Calculated properties

Formula  Symmetry  System  Functional  Remark  Result
VHf3TaS10  P3m1  neutral Hf interstitial (Hf_{i}), 45-atom supercell  PBEsol+DMFT  -  largest lasting moment of a d shell in the paramagnet 1.316 μB; largest instantaneous moment of a d shell 2.065 μB
Nb6MnRh  Pm-3  neutral Rh vacancy (V_{Rh}), 32-atom supercell  PBEsol+DMFT  -  largest lasting moment of a d shell in the paramagnet 1.204 μB; largest instantaneous moment of a d shell 2.478 μB
VSn2NbS8  P2/m  Te substitutional on S (Te_{S}) (site 2 of 4), site fraction 1/16  PBEsol+DMFT  -  largest lasting moment of a d shell in the paramagnet 1.820 μB; largest instantaneous moment of a d shell 2.315 μB
Sc2MnTiO6  R3  Cu substitutional on Mn (Cu_{Mn}), site fraction 1/4  PBEsol+DMFT  -  largest lasting moment of a d shell in the paramagnet 4.763 μB; largest instantaneous moment of a d shell 4.787 μB
lanthanum titanium trioxide (LaTiO3)  C2/m  (001) surface, slab thickness = 5.8 Å  PBEsol+DMFT  -  largest lasting moment of a d shell in the paramagnet 0.071 μB; largest instantaneous moment of a d shell 1.264 μB
GdMn2Si2  I4/mmm  (100) surface, slab thickness = 5.8 Å  PBEsol+DMFT  -  largest lasting moment of a d shell in the paramagnet 2.879 μB; largest instantaneous moment of a d shell 3.166 μB
Cd4FeOTe2Se2  C2  -  PBEsol+DMFT  -  largest lasting moment of a d shell in the paramagnet 3.283 μB; largest instantaneous moment of a d shell 3.350 μB
BaMnS2O8  P321  neutral O interstitial, 36-atom cell  PBEsol+DMFT  -  largest lasting moment of a d shell in the paramagnet 4.856 μB; largest instantaneous moment of a d shell 4.870 μB
CaCu3Si2Ge2O12  C2/m  -  PBEsol+DMFT  -  largest lasting moment of a d shell in the paramagnet 0.865 μB; largest instantaneous moment of a d shell 0.940 μB
SrTcO3  Imma  neutral Sr vacancy (V_{Sr}), 30-atom supercell  PBEsol+DMFT  -  largest lasting moment of a d shell in the paramagnet 1.685 μB; largest instantaneous moment of a d shell 2.276 μB
Mn5Ge3  Im-3m  -  PBEsol+DMFT  -  largest lasting moment of a d shell in the paramagnet 2.607 μB; largest instantaneous moment of a d shell 2.962 μB
PdCoNiAuIn6  Pm  -  PBEsol+DMFT  -  largest lasting moment of a d shell in the paramagnet 0.275 μB; largest instantaneous moment of a d shell 1.442 μB; mass enhancement of the quasiparticles 1.327
V3FeN  Cmcm  -  PBEsol+DMFT  -  largest lasting moment of a d shell in the paramagnet 0.311 μB; largest instantaneous moment of a d shell 1.828 μB; mass enhancement of the quasiparticles 1.364
beta-MoGe2  I4/mmm  (100) surface, 6.6 Å film  PBEsol+DMFT  -  largest lasting moment of a d shell in the paramagnet 0.345 μB; largest instantaneous moment of a d shell 1.844 μB; mass enhancement of the quasiparticles 1.166
B2 iron monoaluminide  -  Nb substitutional on Fe (Nb_{Fe}), site fraction 1/16  PBEsol+DMFT  -  largest lasting moment of a d shell in the paramagnet 1.260 μB; largest instantaneous moment of a d shell 2.023 μB
ordered Hf0.5Ti0.5In0.5Al0.5  I4/mmm  -  PBEsol+DMFT  -  largest lasting moment of a d shell in the paramagnet 0.290 μB; largest instantaneous moment of a d shell 1.637 μB; mass enhancement of the quasiparticles 1.191
NiSe2  P-3m1  sheet, 5 layers  PBEsol+DMFT  -  largest lasting moment of a d shell in the paramagnet 0.082 μB; largest instantaneous moment of a d shell 1.090 μB; mass enhancement of the quasiparticles 1.132
SrNbO3  R-3c  -  PBEsol+DMFT  -  largest lasting moment of a d shell in the paramagnet 0.152 μB; largest instantaneous moment of a d shell 1.494 μB; mass enhancement of the quasiparticles 1.216
CuBS2  I-42d  Ni substitutional on Cu (Ni_{Cu}), site fraction 1/8  PBEsol+DMFT  -  largest lasting moment of a d shell in the paramagnet 0.900 μB; largest instantaneous moment of a d shell 1.044 μB
TiMoCN  P63mc  -  PBEsol+DMFT  -  largest lasting moment of a d shell in the paramagnet 0.213 μB; largest instantaneous moment of a d shell 1.732 μB
TiIr2RhAl4  R-3m  In substitutional on Al (In_{Al}) (8-fold site), site fraction 1/16  PBEsol+DMFT  not the ground state  largest lasting moment of a d shell in the paramagnet 0.952 μB; largest instantaneous moment of a d shell 1.847 μB
HfIrCoIn  F-43m  Fe substituting for Co, 1 in 8  PBEsol+DMFT  -  largest lasting moment of a d shell in the paramagnet 0.980 μB; largest instantaneous moment of a d shell 1.826 μB
Ni5Al  P-62m  Sn substitutional on Al (Sn_{Al}), site fraction 1/6  PBEsol+DMFT  -  largest lasting moment of a d shell in the paramagnet 0.196 μB; largest instantaneous moment of a d shell 1.021 μB
Co2FeSi  Fm-3m  Ga substitutional on Fe (Ga_{Fe}), site fraction 1/8  PBEsol+DMFT  -  largest lasting moment of a d shell in the paramagnet 2.510 μB; largest instantaneous moment of a d shell 2.718 μB
IrPdZnSn  I-4m2  (100) surface, slab thickness = 6.2 Å  PBEsol+DMFT  -  largest lasting moment of a d shell in the paramagnet 0.022 μB; largest instantaneous moment of a d shell 0.662 μB; mass enhancement of the quasiparticles 1.005
ordered LiTa0.5Nb0.5O3  Pmm2  neutral O vacancy (V_{O}) (next to 2 Li and 2 Nb), 40-atom supercell  PBEsol+DMFT  -  largest lasting moment of a d shell in the paramagnet 0.286 μB; largest instantaneous moment of a d shell 1.437 μB
K3CuC4N4  R3c  -  PBEsol+DMFT  -  largest lasting moment of a d shell in the paramagnet 0.004 μB; largest instantaneous moment of a d shell 0.422 μB
MgZr3Co2  P4/mmm  -  PBEsol+DMFT  -  largest lasting moment of a d shell in the paramagnet 0.440 μB; largest instantaneous moment of a d shell 1.488 μB; mass enhancement of the quasiparticles 1.410
LaCoB2  Cc  -  PBEsol+DMFT  -  largest lasting moment of a d shell in the paramagnet 0.177 μB; largest instantaneous moment of a d shell 1.475 μB; mass enhancement of the quasiparticles 1.260
ordered Cr2In0.5Al0.5C  P-6m2  -  PBEsol+DMFT  -  largest lasting moment of a d shell in the paramagnet 0.414 μB; largest instantaneous moment of a d shell 1.971 μB; mass enhancement of the quasiparticles 1.385
MnFeGe  Pmmn  (010) surface, slab thickness = 3.8 Å  PBEsol+DMFT  -  largest lasting moment of a d shell in the paramagnet 3.803 μB; largest instantaneous moment of a d shell 3.904 μB
Pb2CuO3  Immm  -  PBEsol+DMFT  -  largest lasting moment of a d shell in the paramagnet 0.075 μB; largest instantaneous moment of a d shell 0.702 μB; mass enhancement of the quasiparticles 1.234